Computed values

At the DFT (r2SCAN) level, the V_Sc^0 defect in orthorhombic lanthanum scandium oxide (40-atom supercell, referenced to the pure elements) (remark: doubtful: it includes the strain energy of another functional's geometry) shows a defect formation energy of 14.66 eV. At the DFT (r2SCAN) level, the Sn_Au^0 defect in delta-AuSn (tin-rich, 32 atoms/cell) (remark: doubtful: it includes the strain energy of another functional's geometry) shows a defect formation energy of 1.10 eV. According to PBE+D3(BJ), the V_In^0 defect (site 2 of 4) in ordered InSe0.75S0.25 (space group No. 156) (32-atom supercell, referenced to the pure elements) has a defect formation energy of 2.45 eV. According to DFT (r2SCAN), the V_Pb^0 defect in PbCdTe2 (space group No. 166) (28-atom supercell, referenced to the pure elements) (remark: doubtful: it includes the strain energy of another functional's geometry) has a defect formation energy of 1.53 eV. At the DFT (PBE) level, the N_i^0 defect in Zr6CN5 (space group No. 10) (24-atom supercell, referenced to the pure elements) (remark: doubtful: it includes the strain energy of another functional's geometry) shows a defect formation energy of 2.97 eV. According to DFT (PBE), the In_Si^0 defect (8-fold site) in BaIn4Si3 (space group No. 123) (32-atom supercell, referenced to the pure elements) has a defect formation energy of -0.56 eV. According to DFT (LDA), a neutral In interstitial in AlInGa2S6 (space group R3) (30-atom cell, from the pure elements) (remark: doubtful) has a defect formation energy of 1.86 eV. According to DFT (PBE), the P_Ga^0 defect in ordered Ga0.5Al0.5P0.5Sb0.5 (space group No. 156) (36-atom supercell, referenced to the pure elements) (remark: doubtful: it includes the strain energy of another functional's geometry) has a defect formation energy of 2.00 eV. At the SevenNet-l3i5 (machine-learned potential) level, the V_Al^0 defect (site 2 of 3) in ordered In0.5Al0.5P0.5As0.5 (space group No. 6) (24-atom supercell, referenced to the pure elements) shows a defect formation energy of 2.85 eV. At the DFT (PBEsol) level, a neutral Au-on-In antisite (site 1 of 3) in Au2In3Sn (space group R3m) (24-atom cell, from the pure elements) shows a defect formation energy of 0.42 eV. At the MACE-MPA-0+D3(BJ) (machine-learned potential) level, the V_S^0 defect in 2H-molybdenum(IV) sulfide (24-atom supercell at +1% equibiaxial strain parallel to (0001), Mo-rich growth conditions) shows a defect formation energy of 1.58 eV. At the DFT (PBEsol) level, the V_Si^0 defect (site 5 of 5) in SnCSi14 (space group No. 111) (32-atom supercell, referenced to the pure elements) shows a defect formation energy of 1.65 eV. At the DFT (PBEsol) level, the v_Si^0 defect in A15 trivanadium silicide (space group No. 223) (silicon-rich, 32 atoms/cell) shows a defect formation energy of 5.27 eV. According to PBE+D3, the V_O^0 defect (site 6 of 6) in ordered MgGa1.5Al0.5O4 (space group No. 8) (28-atom supercell, referenced to the pure elements) (remark: doubtful: it includes the strain energy of another functional's geometry) has a defect formation energy of 4.63 eV. According to DFT (PBE), the V_Cd^0 defect in Au3Cd (space group No. 221) (cadmium-rich, 32 atoms/cell) (remark: doubtful) has a defect formation energy of 0.80 eV. At the DFT (LDA) level, a neutral F vacancy (2-fold site) in Y3SiF5 (space group P-62m) (27-atom cell, from the pure elements) (remark: doubtful: it includes the strain energy of another functional's geometry) shows a defect formation energy of 5.98 eV.